First-principles data

1. reconstructed α-cristobalite SiO2(101) bearing NH2, after adsorption of 1.2 HCl/nm², in-plane supercell area: 1.63 nm2: r2SCAN+rVV10 (remark: from a provisional projection; the surface is metastable, as it has a lower form) initial mean ICOHP of intact Si–O backbonds, surface Si later bonded to 1 added Cl -8.91 eV, mean ICOHP of the intact Si–O back bonds after modification, for surface Si bonded to 1 added Cl -9.05 eV